Simulation summary

When interstitial O in amorphous In-Ga-Zn oxide (In:Ga:Zn = 2:1:2) (at a site where it rests at charge 0 as a peroxide ion, with O bonded to Zn at 2.00 Å, In at 2.14 Å, and O bonded to Zn at 1.93 Å, In at 2.27 Å) is calculated with HSE06 (relaxed in HSE06) (remark: a learned potential made the glass; not checked against measurements, and a related check on crystals missed; one site in one model; includes a lasting rearrangement of the glass), the transition level below conduction band (-1/-2) is 0.81 eV, the transition level above valence band (0/-2) is 1.99 eV and the transition level above valence band (-1/-2) is 1.55 eV.
We ran RPBE on r2SCAN geometries on vacancy-assisted osmium migration in Al3Sc (Pm-3m, No. 221) (replacing aluminum, with an aluminum-site vacancy as its partner) (remark: not checked against measurements) and found that its solute-vacancy binding energy (positive if they attract) is 0.03 eV.
When Mo(CH2CHCHCH2)3* → Mo(CH2CHCHCH2)2(CH2CHCHCH)* + H* on Mo(110) precovered with 11.4 O/nm² (1.75 nm² of surface per periodic cell) is calculated with rev-vdW-DF2 (remark: this method missed its lab check on clean surfaces' barriers; the layer has a lower arrangement that the search missed; a lower path may have been missed; any barrier to entering the layer is left out), the energy of the transition state relative to the gas-phase reactant is -1.35 eV.
When the Si primary knock-on atom (PKA) in SiO2 (α-quartz type, PKA coordinated by 4 O, 180-atom supercell, 0 K, recoil direction [0.27 -1 0.73 -0.64], 49° from the direction to a bonded neighbor, impact parameter 1.2 Å with the O atom 3.3 Å ahead, PKA energy 35.7 eV, single trajectory) is calculated with RPBE on r2SCAN geometries (remark: not checked against measurements), the potential energy over the perfect crystal's (at the trajectory's highest frame) is 27.18 eV.
When the RuCl2(CO)3* → RuCl(CO)3* + Cl* elementary reaction on Al-terminated RuAl ((100) facet) with an Cl precoverage of 3.7 per nm² (1.07 nm² of surface per periodic cell) is calculated with rev-vdW-DF2 (remark: the barrier may be too high, as the path starts above the reactants' lowest state; the search may have missed a lower arrangement of the layer), the Ru-Cl distance in the transition state (breaking bond) is 3.14 Å, the magnitude of the transition state's imaginary frequency (rigid slab) is 11 cm-1, the net Bader charge on the adsorbate in the transition state is -2.36 e and the zero-point correction to the forward barrier is -0.02 eV.
When a Ge vacancy (charge -2; 7.7 Å into the Si0.75Ge0.25 from the interface; nearest its centre are Si at 1.2 Å, Ge at 2.1 Å and Si at 2.1 Å) in a stack of SiO2/Si0.75Ge0.25(001) strained to Si is calculated with PBEsol on HSE06 geometries (remark: atoms' shifts narrowly missed their lab check; one small model of the interface; the alloy is an ordered stand-in), the initial-state Si 2p binding-energy shift caused by the defect (one atom 3.5 Å from the defect's centre, the highest in value of 3 sorts there) is -0.46 eV, the initial-state Si 2p binding-energy shift caused by the defect (one atom 3.6 Å from the defect's centre) is -0.34 eV, the initial-state Si 2p binding-energy shift caused by the defect (one atom 3.7 Å from the defect's centre, the lower in value of 2 sorts there) is -0.41 eV, the initial-state Si 2p binding-energy shift caused by the defect (one atom 3.7 Å from the defect's centre, the higher in value of 2 sorts there) is -0.25 eV, the initial-state Si 2p binding-energy shift caused by the defect (mean over 2 atoms 3.8 Å from the defect's centre) is -0.63 eV and the initial-state Si 2p binding-energy shift caused by the defect (one atom 3.9 Å from the defect's centre, the lower in value of 2 sorts there) is -0.69 eV.
We ran RPBE ΔSCF on r2SCAN+rVV10 geometries on an N atom (bonded to 2 C and Zr) of intact adsorbed ZrCp(NMe2)3 on clean Ru(0001) (adsorption density 0.99 nm⁻²) (remark: not checked against measurements; partly dissociated, with a bond stretched by over 18%; the hole is probably overscreened in this small cell; a charge-transfer final state, so the main line may lie higher) and found that its core-level N 1s binding-energy shift (relative to N bonded to 2 C and Zr in gaseous ZrCp(NMe2)3, a mean over 3 such atoms, after adding the adsorbate-free surface's work function) is 0.14 eV.
We ran HISS on a C_O center in o-HfO2 (Pca2_1, No. 29) (O site surrounded by 4 Hf atoms averaging 2.18 Å away, m_tot(q = +4) = 0 μB, m_tot(q = +3) = 1 μB, q = +3 not in its ground-state configuration) (remark: it has rearranged away from the named sites; this method missed its lab check) and found that its transition level above valence band (+4/+3) is 5.06 eV and its transition level below conduction band (+4/+3) is 1.91 eV.
When the Bi_Si-Si_i associate in Si (N↑ − N↓ equivalent to 0 μB at q = +3 and 1 μB at q = +2) is calculated with r2SCAN (remark: one charge is never the lowest (negative U); the pair isn't bound at some charges; such values missed their lab check), the relaxation energy (charge +3, from the geometry of charge +2) is 0.32 eV, the Huang Rhys factor (charge +3, from the geometry of charge +2) is 17, the effective phonon energy (charge +3, along the +3/+2 configuration coordinate) is 19 meV, the relaxation energy (charge +2, from the geometry of charge +3) is 0.13 eV, the Huang Rhys factor (charge +2, from the geometry of charge +3) is 7.1 and the effective phonon energy (charge +2, along the +3/+2 configuration coordinate) is 18 meV.
When the F_C-Ge_Si associate in 4H-SiC (ground-state configuration in each charge state) is calculated with r2SCAN (remark: not checked against measurements), the lowest principal value of the elastic dipole (positive if it expands the crystal) (charge +1, Fermi level at the valence band top) is -0.9 eV, the middle principal value of the elastic dipole (positive if it expands the crystal) (charge +1, Fermi level at the valence band top) is 9.6 eV and the highest principal value of the elastic dipole (positive if it expands the crystal) (charge +1, Fermi level at the valence band top) is 21.0 eV.
When the gas-phase protolytic ligand exchange SiCl(CH3)2(N(CH3)2) + HCl → SiCl2(CH3)(N(CH3)2) + CH4 is calculated with ωB97X-D3(BJ), the activation entropy at 298 K and 1 bar (from separated reactants, singlet path) is -151.4 J/(mol K) and the zero-point contribution to the activation enthalpy (from separated reactants, singlet path) is 7.7 kJ/mol.
We ran HSE06 on r2SCAN geometries on a Zn atom (bonded to 4 O; 2.29 Å from the defect) at interstitial H (charge -1; as a hydroxyl; nearest metals Zn at 2.3 Å, Zn at 2.3 Å, Zn at 2.4 Å, Zn at 2.6 Å and Zn at 2.9 Å) in a-GaZnO (Ga:Zn = 1:5) (remark: such values missed their lab check; a learned potential made the glass; it may ionize in a larger cell; metals trap two of the electrons, and in HSE06 such forms are almost never as stable as charge +1; includes a lasting rearrangement of the glass) and found that its quadrupole coupling C_Q of ⁶⁷Zn is -17.0 MHz.
When the reaction Nb-O + HF → Nb-F + H-O of one molecule with one Nb-O bond in amorphous Nb2O5 (at one 1.9 Å bond picked as typical, with the attacked Nb bonded to 6 O, and the leaving O to 3 Nb at angles of 106° and 131° to the bond) is calculated with rev-vdW-DF2 on r2SCAN+rVV10 geometries (remark: barely checked against measurements; a learned potential made the glass; probably about 0.2 eV too low, to judge by coupled cluster on molecules; the search is unsure in glasses with a metal; the attacked bond doesn't fully break), the transition-state energy (relative to the free gas and the empty glass) is 0.24 eV.
We ran r2SCAN on an In atom (bonded to 6 O; 3.66 Å from the defect) at an O vacancy (charge +2; the missing O was bonded to 4 In; nearest metals In at 2.3 Å, In at 2.5 Å, In at 2.5 Å, In at 2.7 Å and In at 3.7 Å) in amorphous In2O3 (remark: such values missed their lab check, which had only other elements; a learned potential made the glass) and found that its quadrupole coupling C_Q of ¹¹⁵In is 161 MHz and its field-gradient asymmetry η is 0.36.
When a parallel bilayer of WSi2N4 in AbBcBbA BcCaCcB stacking (at -2% biaxial strain, sites lettered from the bottom, anions in capitals) is calculated with r2SCAN+rVV10 (remark: not checked against measurements), the valence band maximum relative to the vacuum above (at Γ) is -5.393 eV, the share of the valence band maximum on layer 1 from the bottom is 86 %, the share of the valence band maximum on layer 2 from the bottom is 14 %, the conduction band minimum relative to the vacuum above (at K) is -2.648 eV, the share of the conduction band minimum on layer 1 from the bottom is 0.00 % and the share of the conduction band minimum on layer 2 from the bottom is 100 %.
When gaseous Cu(acac)(N2) (name: (acetylacetonato)(dinitrogen)copper) is calculated with G0W0@ωB97X-D3(BJ)//ωB97X-D3(BJ) (remark: not checked against measurements), the binding energy of occupied level 1 (counted from the highest, with levels of like energy grouped) is 8.1 eV, the binding energy of occupied level 2 (counted from the highest, with levels of like energy grouped) is 8.3 eV, the binding energy of occupied level 3 (counted from the highest, with levels of like energy grouped) is 9.2 eV, the binding energy of occupied level 4 (counted from the highest, with levels of like energy grouped) is 9.6 eV, the binding energy of occupied level 5 (counted from the highest, with levels of like energy grouped) is 9.8 eV and the binding energy of occupied level 6 (counted from the highest, with levels of like energy grouped) is 10.5 eV.
When an additional C atom in a-Ru37Ta37N26 (in one cell, at the most stable site, with nearby atoms Ru 2.08, Ta 2.08, Ru 2.10, Ru 2.11, Ta 2.24, Ta 2.28 Å away) is calculated with r2SCAN (remark: a learned potential made the glass), the Bader charge of C is -1.35 e, the rough partial volume of C is 2.6 Å³ and the largest displacement of a host atom (one of Ta) is 0.49 Å.
When CH2N* → CH2* + N* on the Mo/Si-terminated (110) surface of tetragonal MoSi2 is calculated with harmonic transition-state theory on r2SCAN+rVV10//rev-vdW-DF2 (remark: the same calculation in rev-vdW-DF2 missed its lab check on barriers), the log10 of the forward rate constant in s⁻¹ (200 °C) is -0.2, the log10 of the forward rate constant in s⁻¹ (300 °C) is 2.2, the log10 of the forward rate constant in s⁻¹ (400 °C) is 3.9 and the log10 of the backward rate constant in s⁻¹ (300 °C, per site at unit coverages) is -4.4.
When the ligand transfer F* + HBr → Br* + HF, which hands Br to a top Al atom (originally bonded to 5 F) on 5-coordinate surface site on α-AlF3(01-12) (simulation cell with a 1.92 nm² cross-section parallel to the surface) is calculated with HSE06-D3(BJ)//r2SCAN+rVV10 (remark: not checked against measurements), the adsorption energy before reaction (negative if bound) is -0.93 eV.
When an H atom (of a hydroxyl; nearest O at 1.004 and 1.68 Å; its O has Zn at 1.94 Å (which has 5 O), In at 2.05 Å (6 O), In at 2.52 Å (6 O)) at interstitial H (charge -1; as a hydroxyl; nearest metals Ga at 2.3 Å, Zn at 2.5 Å, In at 2.6 Å, Ga at 3.1 Å and In at 3.1 Å) in amorphous In-Ga-Zn-O (In:Ga:Zn = 2:3:1) is calculated with r2SCAN (remark: such values missed their lab check, which had only other elements; a learned potential made the glass; metals trap two of the electrons, and in HSE06 such forms are almost never as stable as charge +1; includes a lasting rearrangement of the glass), the quadrupole coupling C_Q of ²H is 0.180 MHz and the field-gradient asymmetry η is 0.05.
When B on Ga's site next to a vacancy of Ga in zinc-blende GaAs (F-43m) (charge -2, spin 1/2, about Cs symmetry, nucleus: As with 4 Ga at 2.45 to 2.48 Å, 3.97 Å from the atom with the most spin, mean of 2 alike) is calculated with PBEsol on HSE06 geometries, the quadrupole coupling eQVzz/h of ⁷⁵As is 8.56 MHz and the net spin on the atom (in its Voronoi cell) is 0.042 electrons.
We ran r2SCAN on a Ge_Si center in Ti5Si3 (P6_3/mcm, No. 193) and found that its magnetic moment of Ge is 0 μB, its relaxation volume is 1.8 Å³, its shortest Ge-Ti distance is 2.58 Å and its shortest Ge-Si distance is 3.04 Å.
We ran LAK on r2SCAN+rVV10 geometries on 2H-MoS2 (space group P63/mmc) with N replacing 1.56% of the S atoms (5.8×10²⁰ cm⁻³) (bulk layered structure, periodically repeated neutral impurities, r2SCAN+rVV10 lattice of the pure host, spin-orbit coupling not included) (remark: not checked against measurements) and found that its calculated band gap of the undoped host is 1.081 eV.
When antipolar orthorhombic (Pbca) Hf0.75Zr0.25O2 with Ca on 6.25% of the cation sites and compensating vacancies on 3.12% of the O sites (stress-free, one quasi-random Hf23Zr7Ca2O62 cell) is calculated with r2SCAN+rVV10 (remark: not checked against measurements), the energy relative to the polar Pca21 phase is -23.0 meV per formula unit.
We ran r2SCAN on the Ca_La-H_i associate in rhombohedral LaAlO3 (R-3c, No. 167) (q = 0) (remark: such values missed their lab check) and found that its initial-state O 1s binding-energy shift from the perfect crystal (one atom 4.1 Å from the defect's centre) is 0.16 eV.
We ran r2SCAN+rVV10 on the reaction Ba(OCH3)2* → Ba vacancy + Ba(OCH3)2(g) at a top Ba atom (originally bonded to 7 F) on (111)-oriented BaF2 surface (simulation cell with a 1.48 nm² cross-section parallel to the surface) (remark: not checked against measurements) and found that its desorption energy of the etch product is 5.72 eV.
When an ordered monolayer of the phosphonic acid C12H27O3P (R-PO(OH)2 → RPO3H* + H*, R = dodecyl, H* on a surface anion) on bare (001) surface of the monoclinic polymorph of ZrO2 (molecular coverage 2.48 nm⁻², 2 per periodic cell) is calculated with optB88-vdW on rev-vdW-DF2 geometries (remark: not checked against measurements; the surface may rebuild to a lower form; protons moved, so the layer isn't quite the equation's product; includes a rearrangement of the surface), the reaction energy per molecule (from the uncoated surface and the gas, negative if favourable) is -4.90 eV.
When the surface reaction Co(CO)3(NO)(a) → Co(CO)2(NO)(a) + CO(a) on Si-terminated CoSi2(111) with Cl preadsorbed at 8.1 atoms nm⁻² (1.12 nm² of surface per periodic cell) is calculated with RPBE//rev-vdW-DF2 (remark: the surface itself rearranges), the energy of the transition state relative to the gas-phase reactant is 1.82 eV.
We ran rev-vdW-DF2 on a two-layer ZrSSe on PtSe2 heterostructure in the AbC AcB stacking, with S-Zr-Se sequence from the bottom in the top layer (atomic planes listed from the bottom, A/B/C for anions, layers strained to share one in-plane unit cell) (remark: not checked against measurements) and found that its valence band maximum relative to the vacuum above is -5.783 eV and its conduction band minimum relative to the vacuum above is -5.404 eV.
When a freestanding 0.36-nm-thick (101)-oriented thin film of Ru2Al3 (I4/mmm, No. 139) (6-layer slab, Al-terminated on both sides, outermost Al–Al interlayer spacing 0.58 Å before relaxation, transport along [1-1-1] at 300 K) is calculated with PBEsol on rescaled r2SCAN geometries (remark: not checked against measurements; partly reconstructed from the ideal cut), the ballistic conductance per width (Fermi level shifted by -0.2 eV) is 2.47 G₀/nm, the ballistic conductance per width (Fermi level shifted by -0.1 eV) is 1.98 G₀/nm, the ballistic conductance per width (Fermi level shifted by +0.1 eV) is 1.51 G₀/nm and the ballistic conductance per width (Fermi level shifted by +0.2 eV) is 1.68 G₀/nm.
We ran PBEsol on HSE06 geometries on an Ir_Ga center in GaN (charge 0, spin 1, about Cs symmetry, nucleus: Ir with 4 N at 2.02 to 2.13 Å, part of the defect and with the most spin) (remark: transition-metal guests' couplings missed their lab check; the orbital term is left out, and may be large; the isotropic part lacks core polarization) and found that its axial ¹⁹³Ir hyperfine coupling b (A∥ = a + 2b) is -15.2 MHz.
We ran HISS on a NH-decorated O vacancy near the interface of monoclinic HfO2(001) on an amorphous SiO2 layer (0.7 Å from interface 1, on the monoclinic HfO2 side) (remark: one site in one model; the passivant doesn't stay bonded at the defect; not checked against measurements) and found that its binding energy (positive if bound) relative to a free NH radical (Fermi level at the CBM of monoclinic HfO2) is 8.04 eV.